{"compound": "TlAc3O6 (thallium actinium oxide)", "space_group": "#36", "method": "HSE06 hybrid DFT", "calculated electronic band gap [eV]": 3.08}
{"compound": "Ca3BiN (calcium bismuth nitride)", "space_group": "#194", "system": "(11-20) face", "method": "r2SCAN+rVV10", "surface formation energy [J/m^2]": 1.05}
{"compound": "AlSe (aluminum monoselenide)", "space_group": "#160", "method": "an optimally tuned hybrid with spin-orbit coupling", "calculated electronic band gap [eV]": 2.22}
{"compound": "Pb2Bi2Te4Se", "space_group": "P-3m1", "method": "HSE06+D3", "calculated min. direct gap [eV]": 0.71, "volumetric mass density [g/cc]": 8.36, "signed distance to the hull of all other phases (positive above) [meV/atom]": 5}
{"compound": "LuNiO3 (lutetium nickelate)", "space_group": "#14", "method": "r2SCAN+U with the gap of HSE06, with independent particles", "extinction coefficient κ of the film at a wavelength of 193 nm": 0.54, "film n at 193 nm": 1.80}
{"compound": "Co2Si-type distrontium germanide", "system": "element: Ge", "method": "r2SCAN, with a core hole", "mean Ge 3d5/2 core-level binding energy from core-hole calculations [eV]": 27.59, "ΔEB of Ge 3d5/2 (max − min over sites) [eV]": 0.00}
{"compound": "Hf4PdCu intermetallic", "space_group": "#65", "method": "r2SCAN meta-GGA", "volume per atom [Å³/atom]": 19.0}
{"compound": "Ni3Sn-type MoRh3", "system": "(30-31) face", "method": "r2SCAN meta-GGA", "E_vac − EF [eV]": 4.87}
{"compound": "CrB-type niobium monoboride", "space_group": "#63", "method": "r2SCAN meta-GGA", "B0 [GPa]": 273}
{"compound": "La2UTc2 intermetallic", "space_group": "#15", "method": "r2SCAN+rVV10", "remark": "with spin-orbit coupling", "signed distance to the hull of all other phases (positive above) [meV/atom]": 52}
{"compound": "In2SbTe", "space_group": "#123", "method": "r2SCAN meta-GGA", "volumetric mass density [g/cc]": 6.85, "signed distance to the hull of all other phases (positive above) [meV/atom]": 114, "D(EF) [per eV per atom]": 0.32}
{"compound": "chalcopyrite copper gallium sulfide", "space_group": "#122", "method": "r2SCAN meta-GGA", "maximum thickness-extensional electromechanical coupling k_t² [%]": 0.1, "d33,max [pC/N]": 0.9, "largest e33 over all crystal orientations [C/m2]": 0.09, "largest thin-film transverse piezoelectric coefficient e31,f [C/m2]": 0.09, "largest g33 over all crystal orientations [mV m/N]": 10.0, "maximum energy harvesting figure of merit e31,f²/ε [GPa]": 0.1}